First-principles data

Formula, System, Functional, Remark, Electron affinity (EA) [eV]
Ga2SeS, "2D form, biaxial in-plane strain ε = +3%", DFT-PBE, doubtful, 4.35
GaTe, "2D form, uniaxial strain ε_yy = +4%, y in-plane and ⊥ shortest lattice vector", DFT-PBEsol, -, 3.60
BiSnSbS4, 2D form, HSE06@PBE, doubtful, 5.13
ZrSSe, "2D form, biaxial in-plane strain ε = -1.5%", DFT-PBEsol, -, 5.27
WSSe, 2D form, DFT (r2SCAN), doubtful, 4.19
CdGeBr6, 2D form, r²SCAN+SOC, -, 5.34
SnS2, "sheet, +1.6% uniaxial strain along a shortest lattice vector", HSE06@PBE, -, 5.13
SnSb2Te4, 2D form, DFT-PBE, -, 4.31
Sn3S2Se4, sheet, DFT (LDA), doubtful, 5.51
W2Te3S, "2D form, biaxial in-plane strain ε = +1.5%", DFT (LDA), doubtful, 4.18
Bi2Sb2SeTe5, "2D form, uniaxial ε = +3% along the shortest lattice translation", HSE06+D3(BJ), -, 4.58
Cr2IBr5, "2D form, biaxial in-plane strain ε = +1%", DFT-PBE, doubtful, 4.50
Sc2SeTe2, "sheet, +2% uniaxial strain in its plane, at right angles to a shortest lattice vector", DFT-PBE, -, 4.63
Sb2SeTe2, "sheet, +1% biaxial strain in its plane", HSE06@PBE, doubtful, 4.18
GeSe, 2D form, DFT-PBEsol, doubtful, 3.80
Sb2Se3, 2D form, DFT-PBE, -, 4.46
BiTeCl, "sheet, +1.6% uniaxial strain along a shortest lattice vector, other dimensions held", SCAN, doubtful, 4.21
W2SeTe3, "2D form, uniaxial strain ε_yy = +0.75%, y in-plane and ⊥ shortest lattice vector", DFT-PBE, doubtful, 3.51
GeSnSe4, 2D form, WC, -, 5.56
AuHO2, "sheet, +1.5% uniaxial strain along a shortest lattice vector, other dimensions held", DFT-PBE, doubtful, 5.08
TiS2, 2D form, DFT (r2SCAN), -, 5.76
SnSSe, "2D form, biaxial in-plane strain ε = +6%", DFT-PBE, doubtful, 5.35
H2FeO2, "sheet, -1% biaxial strain in its plane", DFT (r2SCAN), -, 1.07
BiSb3Se4Te2, "2D form, biaxial in-plane strain ε = -1.6%", HSE06@PBE, -, 4.38
TiZr3S8, "2D form, with the lattice vectors of HfZr3S8", DFT (r2SCAN), -, 5.56
HfTiS4, sheet, DFT (r2SCAN), -, 5.69
W2Se3S, "2D form, biaxial in-plane strain ε = +2.4%", DFT-PBE, doubtful, 3.85
MoS2, 2D form, DFT-PBE, -, 4.30
SnPbCl4, 2D form, SCAN, -, 4.38
InSe, 2D form, r²SCAN+SOC, -, 4.26
GeSb2S4, 2D form, DFT (LDA), doubtful, 5.14
GeTe, 2D form, DFT-PBE, -, 3.38